Simulation summary

A Si dangling bond (backed by three Si, a centre of the Pb family) with B in place of the Si near the interface of SiO2 on a Si(001) substrate (model #3) (0.9 Å on the silicon side of interface no. 1) was studied in r2SCAN (remark: one site in one model; shallow levels aren't counted), where its stable charge state throughout the Si band gap equals 0.00 e.
gaseous Ir(MeCp) was studied in r2SCAN-D4//ωB97X-D3(BJ) (remark: strong spin-orbit coupling is left out), where its singlet–triplet gap (ES − ET) equals 26.0 kJ mol⁻¹.
an isolated neutral Ca–Pt atom pair (pair energy minus the sum of the isolated-atom energies, lowest state found) was studied in scalar-relativistic Hartree-Fock (remark: not checked against measurements), where its pair interaction energy at an interatomic distance of 0.3 Å equals 8891.0 eV, its pair interaction energy at an interatomic distance of 0.35 Å equals 5969.7 eV, its pair interaction energy at an interatomic distance of 0.4 Å equals 4113.2 eV, its pair interaction energy at an interatomic distance of 0.45 Å equals 2900.4 eV, its pair interaction energy at an interatomic distance of 0.5 Å equals 2097.4 eV and its pair interaction energy at an interatomic distance of 0.6 Å equals 1171.9 eV.
niobium silicide (NbSi2) in P6_222, no. 180 was studied in PBEsol + non-self-consistent spin-orbit coupling on rescaled r2SCAN geometries (remark: not checked against measurements), where its bulk ballistic G/A along [1-210] (T = 300 K) equals 0.360 ×10¹⁵ S/m².
Within LDA, polar orthorhombic (Pca21) HfO2 with Sr on 3.12% of the cation sites and compensating vacancies on 1.56% of the O sites ((111) film at +2% biaxial strain, one quasi-random Hf31SrO63 cell, single domain, axis 1 the long one and 3 along the polarization as counted from fluorite) (remark: not checked against measurements) is found to have a piezoelectric constant e33 of -1.28 C m⁻², a piezoelectric constant e31 of -1.60 C m⁻², a piezoelectric constant e32 of -1.50 C m⁻², a piezoelectric constant e15 of -0.29 C m⁻² and a piezoelectric constant e24 of 0.65 C m⁻².
a van der Waals stack of 3 WS2 monolayers in AbA/BcB/AbA registry (stacking sequence read from the bottom up, capital letters denote anions) was studied in r2SCAN+rVV10 (remark: not checked against measurements), where its areal binding energy per interlayer interface equals 22.02 meV/Å^2.
Within G0W0 from r2SCAN + r2SCAN relaxation energies, Ni on B's site in zinc-blende BP in F-43m (remark: less sure for a partly filled d or f shell; a charge may not be stable; not converged with the cell's size; not checked against measurements) is found to have a double acceptor level (−/2−) above Ev of 2.03 eV.
Within r2SCAN, wurtzite GaN containing 4.17 at.% boron relative to total cations (stress-free, Ga46B2N48 SQS supercell, one configuration) (remark: not checked against measurements) is found to have a √(C33^D/ρ) of 8.25 km s⁻¹.
the gas-phase ligand exchange TaI5 + AlH(CH3)2 → TaHI4 + Al(CH3)2I was studied in PBE0-D3(BJ)//ωB97X-D3(BJ) (remark: not checked against measurements), where its ΔrH(298 K) equals -63.7 kJ mol⁻¹.
The etch step (*Ge)2(*GeH)GeH + HF(g) + H2O(g) → (*Ge)2GeHF + *GeH2 + H2O(g) (HF breaking the Ge-Ge dimer bond, with H2O as the proton's relay) on (2×1) Ge(100) with one hydrogen atom chemisorbed on each atom of the surface dimers (lateral cell size: 1.28 nm²) was studied in r2SCAN+rVV10 (remark: its k-points omit Γ, so the gap may be too wide), where its slab valence band maximum (VBM) including surface states, relative to vacuum, before reaction equals -4.92 eV, its E_LUMO − E_vac of the slab before reaction equals -3.54 eV and its highest occupied orbital energy ε_HOMO of the slab relative to E_vac (post-step, any volatile product removed) equals -5.16 eV.
the gas-phase ion-pair formation e⁻ + Si(iBu)F2 → SiF2⁻ + iBu⁺ (rearranged) + e⁻ was studied in B2GP-PLYP-D3(BJ)//ωB97X-D3(BJ) (remark: not checked against measurements), where its 0 K thermochemical threshold energy equals 7.86 eV.
Within rev-vdW-DF2 with HSE06 band edges, interstitial W in monoclinic As2Se3 in P21/c (with the pure elements as reservoirs) (remark: a lower state may be missing; not checked against measurements) is found to have a midgap formation energy of 1.61 eV and a preferred defect charge q with the electron chemical potential at mid-gap of 0.00 e.